First-principles data

Compound & Space group & Method & Undoped Seebeck coefficient at 300 K in the density-of-states scattering model [μV/K] & Undoped Seebeck coefficient at 600 K in the density-of-states scattering model [μV/K] & Undoped Seebeck coefficient at 900 K in the density-of-states scattering model [μV/K] \\
\hline
Li3LaBi2 & P-3m1 & HSE06+SOC & 29 & 48 & 54 \\